decomposition of the SiCl adsorbate to Cl and Si adatoms on molybdenum (110) by rev-vdW-DF2 (remark: not checked against measurements) -> reaction energy E$_{rxn}$, non-interacting separate adsorbates -0.86 eV
amorphous InGaZnO$_4$ with 6.9×10¹⁴ OH/cm², reaction O-H* + Ru(EtCp)2 → O-Ru(EtCp)* + EtCpH (Ru(EtCp)2 = bis(ethylcyclopentadienyl)ruthenium) at a full inhibitor layer of butanethiol (bound by BuSH + OH* → C4H9S* + H2O; 5.2 per nm²), less one molecule per cell,, 1.16 nm² periodic slab model by rev-vdW-DF2//r2SCAN+rVV10 (remark: not checked against measurements; a spectator ligand has slipped on or left its metal; one patch of a glass that a learned potential made; the reference layer relaxed to a lower form; the slab has a lower form) -> adsorbed-product state energy with respect to the isolated reactants 3.27 eV
clean AlN (11-20), reaction Mg (adatom) + Al (top layer) → Mg (top layer) + Al (adatom) (an adatom's exchange into the top layer), 1.07 nm² simulation cell by rev-vdW-DF2//r2SCAN+rVV10 (remark: not checked against measurements) -> energy change of the reaction 0.57 eV
formation of Ta(HI)(NH)I* from Ta(NH$_2$)I$_2$* on the N-terminated (10-11) facet of ε-phase TaN by optB88-vdW//rev-vdW-DF2 (remark: this method puts whole depositions too far uphill) -> reaction energy E$_{rxn}$, non-interacting separate adsorbates 1.27 eV
amorphous Ta2O5 with 4.7 OH per nm², reaction [C4H9S]* + MoCl5 → Cl* + [C4H9S]MoCl4 at a full inhibitor layer of butanethiol (bound by BuSH + OH* → C4H9S* + H2O; 3.1 per nm²), 1.27 nm² cell by optB88-vdW//r2SCAN+rVV10 (remark: not checked against measurements; one patch of a glass that a learned potential made; other bonds change too; the separated products may be too high; the slab has a lower form) -> energy of the separated products relative to the separated reactants -0.34 eV
reaction Mo(N(CH3)2)2* → Mo(N(CH3)2)* + N(CH3)2* on Mo/N-terminated β-Mo2N(001) by optB88-vdW//rev-vdW-DF2 (remark: this method puts whole depositions too far uphill) -> reaction energy E$_{rxn}$, non-interacting separate adsorbates 0.96 eV
reaction Ru(acac)3* + O* → Ru(acac)2* + CH3C(O)2CHC(CH3)O* on Ru(10-15), acac: acetylacetonate by rev-vdW-DF2 (remark: this method puts whole depositions too far uphill) -> reaction energy E$_{rxn}$, non-interacting separate adsorbates -0.75 eV
elementary step CHCC* + * → CH* + C2* on Al-terminated Al$_3$Ta(110) by optB88-vdW//rev-vdW-DF2 (remark: not checked against measurements) -> reaction energy E$_{rxn}$, non-interacting separate adsorbates 1.29 eV
methylated a-SiO$_2$ slab modeling SiOCH, bearing 2.8 Si-CH$_3$ groups and 1.4 OH groups per nm², reaction [C2H3O2]* + Ru(EtCp)(NC4H4) → EtCp* + [C2H3O2]Ru(NC4H4) (Ru(EtCp)(NC4H4) = (ethylcyclopentadienyl)(pyrrolyl)ruthenium) at a full inhibitor layer of acetic acid (bound by AcOH + OH* → C2H3O2* + H2O; 0.7 per nm²), 1.45 nm² periodic slab model by HSE06-D3(BJ)//r2SCAN+rVV10 (remark: not checked against measurements; one patch of a glass that a learned potential made; the slab may have a lower form) -> energy of the separated products relative to the separated reactants 2.83 eV
reaction Me-amd* → CH3NC(CH3)NCH2* + H* on Rh(111), Me-amd: N,N'-dimethylacetamidinate by optB88-vdW//rev-vdW-DF2 (remark: not checked against measurements) -> reaction energy E$_{rxn}$, non-interacting separate adsorbates -0.27 eV
the reaction Al(N(CH3)2)2* + TiBr4* → Al(N(CH3)2)2Br* + TiBr3* on Al-terminated γ-TiAl(110) by RPBE//rev-vdW-DF2 (remark: this method puts whole depositions too far uphill; may include the slab's own magnetism) -> reaction energy E$_{rxn}$, non-interacting separate adsorbates 0.02 eV
reaction SiCH2CHCH2* → CH2CHCH2* + Si* on Si-terminated IrSi(011) (axes b < a < c) by r2SCAN+rVV10//rev-vdW-DF2 (remark: not checked against measurements) -> reaction energy E$_{rxn}$, non-interacting separate adsorbates -0.10 eV
TiBr$_4$* + H* reaction yielding TiBr$_3$* + HBr* on the Si-terminated (021) face of TiSi$_2$ in the C49 structure (axis convention a < c < b) by optB88-vdW//rev-vdW-DF2 (remark: this method puts whole depositions too far uphill; the surface itself rearranges) -> reaction energy E$_{rxn}$, non-interacting separate adsorbates 0.30 eV
clean (110) surface of tungsten, reaction WCl5 → WCl4* + Cl* at a full inhibitor layer of (dimethylamino)trimethylsilane (bound by SiMe3(NMe2) → SiC5H14N* + ½ H2; 2.0 per nm²), 1.48 nm² periodic slab model by rev-vdW-DF2//r2SCAN+rVV10 (remark: not checked against measurements; other bonds change too; the inhibitors move aside, over an unknown barrier) -> adsorbed-product state energy with respect to the isolated reactants -4.70 eV
reaction of adsorbed Ir(CH$_2$CHCH$_2$) with adsorbed O to give adsorbed Ir and adsorbed CH$_2$CH(CH$_2$)O on the (211) surface of iridium by rev-vdW-DF2 (remark: this method puts whole depositions too far uphill) -> reaction energy E$_{rxn}$, non-interacting separate adsorbates 1.26 eV
the reaction CH3N(CH2)CHCHN(CH2)CH3* → CH3N(CH2)CHCHN(CH2)CH2* + H* on Ni-terminated δ-Ni2Si(100) (axes b < a < c) by optB88-vdW//rev-vdW-DF2 (remark: not checked against measurements) -> reaction energy E$_{rxn}$, non-interacting separate adsorbates 0.63 eV
Nb(110) bearing 3.3 terrace Br per nm², etch step *NbBr3 + *Br → NbBr4(g) (the Nb is an adatom, and takes Br from the terrace), in-plane supercell area: 1.23 nm2 by rev-vdW-DF2//r2SCAN+rVV10 (remark: not checked against measurements; other bonds change too; the open-shell product is less sure) -> E$_{rxn}$ to the isolated products 5.75 eV, E$_{des}$ of the gaseous product 5.43 eV, E$_{des}$ of the product from its lowest-energy adsorbed state found 5.66 eV
SiBr$_3$(a) → SiBr$_2$(a) + Br(a) on the Si-terminated (10-12) face of TaSi$_2$ by rev-vdW-DF2 (remark: not checked against measurements) -> reaction energy E$_{rxn}$, non-interacting separate adsorbates -0.30 eV
a-Si$_2$N$_2$O surface with 1.7 NH$_2$ nm⁻², 3.4 OH nm⁻² and 3.4 NH nm⁻², reaction O-H* + BCl3 → O-BCl2* + HCl, 1.18 nm² periodic slab model by rev-vdW-DF2//r2SCAN+rVV10 (remark: not checked against measurements; its edge-sharing tetrahedra may be unusually reactive; one patch of a glass that a learned potential made; the adsorbed by-product has given its proton to another atom; the slab has a lower form) -> adsorbed-product state energy with respect to the isolated reactants -1.42 eV, by-product desorption energy 0.67 eV
N$_2$* → 2 N* on Co/Si-terminated CoSi$_2$(110) by rev-vdW-DF2 (remark: not checked against measurements) -> reaction energy E$_{rxn}$, non-interacting separate adsorbates -0.05 eV
the reaction H2O* → OH* + H* on Al/Ir-terminated IrAl(110) by optB88-vdW//rev-vdW-DF2 (remark: not checked against measurements) -> reaction energy E$_{rxn}$, non-interacting separate adsorbates -0.61 eV
Re(0001) bearing 1.0 terrace Cl per nm², etch step *ReCl3 + *Cl → ReCl4(g) (the Re is an adatom, and takes Cl from the terrace), in-plane supercell area: 1.05 nm2 by RPBE//r2SCAN+rVV10 (remark: not checked against measurements; the open-shell product is less sure) -> E$_{rxn}$ to the isolated products 3.69 eV, E$_{des}$ of the gaseous product 3.01 eV
elementary step BH$_3$* + Cl* → BH$_2$* + HCl* on Cu(111) by optB88-vdW//rev-vdW-DF2 (remark: not checked against measurements) -> reaction energy E$_{rxn}$, non-interacting separate adsorbates 1.56 eV
clean TiN(100) surface, reaction [C6H5N]H* + MoF6 → [C6H5N]MoF5* + HF at a full inhibitor layer of aniline (bound by aniline → C6H6N* + ½ H2; 4.5 per nm²), 1.78 nm² periodic slab model by rev-vdW-DF2//r2SCAN+rVV10 (remark: not checked against measurements) -> adsorbed-product state energy with respect to the isolated reactants 0.44 eV, energy of the separated products relative to the separated reactants 0.04 eV
the reaction CH3NH2* → CH3NH* + H* on Si-terminated TiSi(210) (axes b < c < a) by rev-vdW-DF2 (remark: not checked against measurements) -> reaction energy E$_{rxn}$, non-interacting separate adsorbates 0.23 eV
amorphous MgSiO3, reaction Si-O + H2O → Si-OH + H-O of one molecule with one Si-O bond, at one 1.55 Å bond picked for a low transition state, with the attacked Si bonded to 4 O, and the leaving O to 1 Si and 1 Mg at an angle of 151° to the bond by r2SCAN+rVV10 (remark: this method missed its lab check on reaction energies; a learned potential made the glass; other bonds change too; the search is unsure in glasses with a metal; the attacked bond doesn't fully break) -> reaction energy relative to the gas-phase molecule and the pristine glass (negative = exothermic) -0.40 eV
amorphous HfO$_2$ with 6.7×10¹⁴ OH/cm², reaction MoO2Cl2 → MoO2Cl* + Cl* at a full inhibitor layer of butylphosphonic acid (bound by BuPO3H2 + OH* → PC4H10O3* + H2O; 3.3 per nm²), 1.19 nm² periodic slab model by ωB97M-V//r2SCAN+rVV10 (remark: not checked against measurements; one patch of a glass that a learned potential made) -> adsorbed-product state energy with respect to the isolated reactants -1.01 eV
hydroxylated wz-ZnO(0001) with 5.6 bridging OH per nm², reaction O-H* + ZrCp(NMe2)3 → O-Zr(C5H5)(NMe2)2* + HNMe2 (first ligand exchange), 1.08 nm² simulation cell by RPBE//r2SCAN+rVV10 (remark: not checked against measurements; other bonds change too; the polar slab has an unscreened field) -> overall reaction energy, from separated reactants to separated products -0.28 eV, E$_{rxn}$ with the gaseous product still adsorbed, relative to the separated reactants 0.51 eV, product desorption energy -0.79 eV
amorphous MoO$_3$ slab with a surface OH density of 4.1 per nm², modeling the native oxide on molybdenum, reaction O-H* + Ru(tmm)(CO)3 → O-Ru(CO)3(tmm·H)* (Ru(tmm)(CO)3 = tricarbonyl(trimethylenemethane)ruthenium) at a full inhibitor layer of acetic acid (bound by AcOH + OH* → C2H3O2* + H2O; 4.1 per nm²), less one molecule per cell,, 1.46 nm² periodic slab model by optB88-vdW//r2SCAN+rVV10 (remark: not checked against measurements; a structure isn't fully relaxed; one patch of a glass that a learned potential made; the reference layer relaxed to a lower form) -> adsorbed-product state energy with respect to the isolated reactants -0.84 eV
the reaction RhCp(CO)2* → RhCp(CO)* + CO* on Al/Rh-terminated RhAl(110) by r2SCAN+rVV10//rev-vdW-DF2 (remark: this method puts whole depositions too far uphill) -> reaction energy E$_{rxn}$, non-interacting separate adsorbates -0.73 eV
the reaction Sc(Me-amd)2* + H* → Sc(Me-amd)* + HMe-amd* on Al/Sc-terminated Al3Sc(111), HMe-amd: N,N'-dimethylacetamidine, Me-amd: N,N'-dimethylacetamidinate by optB88-vdW//rev-vdW-DF2 (remark: this method puts whole depositions too far uphill) -> reaction energy E$_{rxn}$, non-interacting separate adsorbates 1.22 eV
Br-terminated Ge(111), reaction H2(g) + Br* → H* + HBr(g) (exchange with a surface group; the two bonds swap partners) at a surface Ge atom, 1.25 nm² simulation cell by RPBE//r2SCAN+rVV10 (remark: not checked against measurements) -> overall reaction energy, from separated reactants to separated products 0.29 eV, E$_{rxn}$ with the gaseous product still adsorbed, relative to the separated reactants 0.36 eV, product desorption energy -0.06 eV